DFT results

[r2SCAN] IrNiSi2 [Pmn21]: density of electronic states g(E) within roughly 0.4 eV on either side of the Fermi level = 0.186 states/eV per atom
[PW91] (001) B₄Co₂Mo surface [Immm], 18.6 Å thick film (remark: doubtful: it includes the strain energy of another functional's geometry): surface energy γ = 2.31 J m⁻²